First-principles data

- Ag<sub>2</sub>Mg<sub>7</sub>Ca<sub>3</sub> (space group R-3m): r2SCAN meta-GGA EFG V<sub>zz</sub> (Ag) -3.58 ×10²¹ V/m², η<sub>Q</sub>(Ag) 0.00
- RhBa<sub>3</sub> (space group C2/m): r2SCAN+rVV10 EFG V<sub>zz</sub> (Rh) -1.82 ×10²¹ V/m², η<sub>Q</sub>(Rh) 0.18
- Bi<sub>2</sub>Ca<sub>2</sub>O<sub>5</sub> (space group P2<sub>1</sub>/c): r2SCAN meta-GGA EFG V<sub>zz</sub> (Ca) 3.64 ×10²¹ V/m², η<sub>Q</sub>(Ca) 0.66, Ca quadrupolar coupling constant C<sub>Q</sub> (absolute value) 3.59 MHz, highest ν<sub>NQR</sub>(Ca) 0.734 MHz, EFG V<sub>zz</sub> (Bi) -60.4 ×10²¹ V/m², η<sub>Q</sub>(Bi) 0.57
- Co<sub>5</sub>AgS<sub>8</sub> (space group F-43m): r2SCAN meta-GGA EFG V<sub>zz</sub> (Ag) 0.00 ×10²¹ V/m²